Computed values

Crystal & Space group & Case & Method & Remark & Result \\
\hline
wolframite-type InVO4 & P2/c & V on In's site & r2SCAN with HSE06 band edges & further charges may be stable & unpaired electrons (charge +2) 0.00; unpaired electrons (charge +1) 1; unpaired electrons (charge 0) 2 \\
MgZn2(AsO4)2 & P21/c & Li on Zn's site & r2SCAN with HSE06 band edges & further charges may be stable & unpaired electrons (charge 0) 1; unpaired electrons (charge -1) 0.00 \\